First-principles data

Crystal; Method; Remark; Step-edge diffusion hop rate per path along the lower side of the step at 25 °C [s⁻¹]; Step-edge diffusion hop rate per path along the lower side of the step at 100 °C [s⁻¹]; Step-edge diffusion hop rate per path along the lower side of the step at 250 °C [s⁻¹]; Step-edge diffusion hop rate per path along the lower side of the step at 400 °C [s⁻¹]
lone Cu adatom at a step of Rh(100) whose edge runs along a close-packed row; transition-state theory on PBEsol; the same calculation in r2SCAN+rVV10 missed its lab check on barriers; 4900; 320000; 3.7e+07; 5.1e+08
single Cu adatom at an A-type step on Cu(111) with 50% Ag in the edge row, at every other site; transition-state theory on RPBE with r2SCAN+rVV10's prefactor; "the same calculation in r2SCAN+rVV10 missed its lab check on barriers; the added element's arrangement is assumed"; 2e+08; 1.4e+09; 1.3e+10; 4.4e+10
isolated Rh(ads) at step B (triangular microfacet) of Ru(0001); transition-state theory on r2SCAN+rVV10 with PBEsol's prefactor; "this method missed its lab check on barriers; the slab's magnetism may be an artefact"; 640; 47000; 6.4e+06; 9.6e+07